Calculated properties

compound, case, method, net spin on the atom (in its Voronoi cell) [electrons]
silicon, "Os_i, charge 0, spin 1, about Td symmetry, nucleus: Si with 4 Si at 2.35 to 2.36 Å, 8.17 Å from the atom with the most spin, mean of 12 alike", DD-PBE0 on HSE06 geometries, 0.004